DFT results

A neutral In vacancy (V_In) (site 2 of 4) in In4AlP4Sb [Cm] (supercell of 30 atoms) was studied in DFT (PBEsol) (remark: doubtful: the moment doesn't fit the electron count, so bands are partly filled on this k-mesh), where its theoretical E_gap (HOMO-LUMO) equals 0.000 eV.

Within DFT (PBEsol), Cd4HgZn3Se8 [P3m1] is found to have a theoretical E_gap (HOMO-LUMO) of 0.158 eV.

In4N3P [Pm] was studied in HSE12s, where its theoretical E_gap (HOMO-LUMO) equals 0.036 eV.

Within WC, P substituting for C (site 2 of 8) in Ti3Si5C8 [P3m1] (12.5% P) is found to have a theoretical E_gap (HOMO-LUMO) of 0.000 eV.

Within SCAN+rVV10, Ge on the Bi site (Ge_Bi) (site 3 of 4) in Bi4Ta2O11 [P-1] (1/8 substitution) is found to have a theoretical E_gap (HOMO-LUMO) of 1.184 eV.

Within optB88-vdW, Te on the Se site (Te_Se) (site 1 of 2) in ordered HfS1.6Se0.4 [P3m1] (1/6 substitution) is found to have a theoretical E_gap (HOMO-LUMO) of 0.170 eV.

Within DD-r²SCANH, neutral interstitial N (N_i) in ordered Sc0.5In0.5N [C2/c] (supercell of 32 atoms) is found to have a theoretical E_gap (HOMO-LUMO) of 1.074 eV, a total spin moment m_s of the cell of 1 μ_B and a max. atomic spin moment m_s of 0.261 μ_B.

O on the N site (O_N) in alpha-trilithium nitride (1/8 substitution) was studied in LAK, where its theoretical E_gap (HOMO-LUMO) equals 0.000 eV.

In3N2P [P1] was studied in hybrid DFT (HSE06), where its theoretical E_gap (HOMO-LUMO) equals 0.039 eV.

Na on the Hf site (Na_Hf) in hafnium pentatelluride [Cmcm] (1/6 substitution) was studied in SCAN+rVV10 (remark: doubtful: the cell isn't fully relaxed), where its theoretical E_gap (HOMO-LUMO) equals 0.000 eV.

Ga on the Zn site (Ga_Zn) in ordered Hg0.5Zn0.5Te [P6_3mc] (1/8 substitution) was studied in DFT (LDA), where its theoretical E_gap (HOMO-LUMO) equals 0.000 eV.

Mg on the Ga site (Mg_Ga) (next to 3 As and 1 P) in In2Ga2PAs3 [Pm] (25% Mg-doped) was studied in vdW-DF2, where its theoretical E_gap (HOMO-LUMO) equals 0.000 eV.